Zr2TiCo6Sn3 (Immm) / PET-OMat-S (machine-learned potential) / compression modulus 144 GPa
Al3InP4 (Cm) / PBEsol / compression modulus 81 GPa
RbKAuP (P21/m) / PET-OMAD-S (machine-learned potential) / compression modulus 21 GPa
La4CuGa (P4/mmm) / PBEsol / compression modulus 32 GPa
AgTlS (Pnma) / PBEsol / compression modulus 31 GPa
CoPtGe2Si2 (R-3m) / PBEsol / compression modulus 154 GPa
AgCd2GaSeS3 (Cm) / PBEsol / compression modulus 63 GPa
MgCd2Ir2Ag (I4mm) / PBEsol / compression modulus 138 GPa